Simulation summary

aqueous cleavage of the Si-O bond of Si(OSiH3)2(SiH3)-OSiH3 (a cluster model of silicon's native oxide) by HF2⁻, 3 additional explicit water molecules, 1 M etchant, associative mechanism; LC-ωPBE-D3(BJ)/SMD//B3LYP-D4 (remark: this method missed its lab check; the change with temperature is unreliable); log10 of the Eyring rate per bond in s⁻¹ (80 °C, 1 mol/L of etchant) 2.4